{"formula": "NaBaPdH3", "sg": "P63/mmc", "case": "vacant H site (Vac(H))", "xc": "HSE06", "ε(+/0) − E_v [eV]": 1.33, "E_c − ε(+/0) [eV]": 1.02, "ε(0/-) − E_v [eV]": 1.91, "E_c − ε(0/-) [eV]": 0.44}
{"formula": "Ga2GeTe", "sg": "I-42d", "case": "Ni atom occupying a Ga lattice site (Ni(Ga))", "xc": "r2SCAN+rVV10 with HSE06 band edges", "ε(0/-) − E_v [eV]": 0.21, "E_c − ε(0/-) [eV]": 0.92, "ε(-/2-) − E_v [eV]": 0.80, "E_c − ε(-/2-) [eV]": 0.34}
{"formula": "GaP (gallium(III) phosphide)", "case": "Ca(i) migration, q=+2", "xc": "r2SCAN", "3D migration barrier [eV]": 1.56}
{"formula": "MgCN2", "sg": "P63/mmc", "case": "Sc on Mg's site", "xc": "r2SCAN with HSE06 band edges", "remark": "further charges may be stable", "emission FWHM at 300 K for hole capture in charge state -1 [eV]": 0.94}
{"formula": "double perovskite Mn2CrSbO6", "xc": "r2SCAN+U", "calculated direct band gap [eV]": 2.57, "calculated energy gap including spin-orbit interaction [eV]": 2.40}
{"formula": "Co0.233Rh0.767Ga", "sg": "Pm-3m", "case": "random alloy", "xc": "r2SCAN", "mean magnitude of m_s(Co) inside atomic spheres [μ_B]": 1.23, "mean magnitude of m_s(Rh) inside atomic spheres [μ_B]": 0.07}
{"formula": "(010)-oriented SrCa6Ag2 surface", "sg": "C2/m", "case": "terminated by SrCa6Ag2 over SrCa6Ag2", "xc": "r2SCAN", "outward displacement of the outermost Sr atoms relative to the slab centre [Å]": 0.18, "outward displacement of the outermost Ca atoms relative to the slab centre [Å]": -0.07, "outward displacement of the outermost Ag atoms relative to the slab centre [Å]": -0.14}
{"formula": "ordered Cd0.75Zn0.25O", "sg": "Pmn21", "case": "vacant Zn site (Vac(Zn))", "xc": "r2SCAN with HSE06 band edges", "remark": "further charges may be stable", "zero-phonon transition energy for hole capture by the q = +1 defect [eV]": 0.71, "Franck–Condon shift for hole capture at charge +1 [eV]": 0.98}
{"formula": "Ga4TiO8", "sg": "C2/m", "case": "Nb atom occupying a Ti lattice site (Nb(Ti))", "xc": "r2SCAN with HSE06 band edges", "remark": "further charges may be stable", "unpaired-spin count for q = +1": 0.00, "unpaired-spin count for q = 0": 1}
{"formula": "(10-1)-oriented Ag2NiRhF8 surface", "sg": "P2/m", "case": "terminated by 2 F over 2 F and Ag2NiRh", "xc": "r2SCAN", "outward displacement of the outermost F atoms relative to the slab centre [Å]": -0.01}
{"formula": "GaN (gallium(III) nitride)", "case": "complex formed by the H interstitial and a N self-interstitial (H(i)–N(i))", "xc": "HSE06", "binding energy E_b for H(i)^{+} + N(i)^{+} ⇌ (H(i)-N(i))^{2+} (energy released on pairing) [eV]": -0.13, "binding energy E_b for H(i)^{+} + N(i)^{0} ⇌ (H(i)-N(i))^{+} (energy released on pairing) [eV]": 1.79, "binding energy E_b for H(i)^{+} + N(i)^{-} ⇌ (H(i)-N(i))^{0} (energy released on pairing) [eV]": 2.67}
{"formula": "(100)-oriented ZrCuSi2 surface", "sg": "P4/nmm", "case": "terminated by ZrCuSi2 over ZrCuSi2", "xc": "r2SCAN", "half the trace of the surface stress tensor (tensile positive) [N/m]": 0.8}
{"formula": "bodieite (Bi2(SO4)(TeO3)2)", "case": "vacant O site (Vac(O)), site 8f at 0.08 0.01 0.3", "xc": "r2SCAN with HSE06 band edges", "remark": "further charges may be stable; From another starting structure this defect rearranged the whole cell, so a lower form exists, its energies are upper limits, and its levels may be wrong", "ε(2+/0) − E_v [eV]": 2.06, "E_c − ε(2+/0) [eV]": 2.88}
{"formula": "(100)-oriented Tl2PbGeS4 surface", "sg": "P21/c", "case": "terminated by Tl over S, from the bulk band edges", "xc": "HSE06", "ionization energy [eV]": 5.38}
{"formula": "(001)-oriented DyFeO3 orthoferrite surface", "case": "terminated by O over 2 O and Dy, from the bulk band edges", "xc": "HSE06", "remark": "4f levels left out", "ionization energy [eV]": 6.03}
{"formula": "Ba2TiSnO6", "sg": "Fm-3m", "case": "H interstitial (H(i))", "xc": "r2SCAN with HSE06 band edges", "remark": "further charges may be stable", "ε(+/0) − E_v [eV]": 3.62, "E_c − ε(+/0) [eV]": 0.86}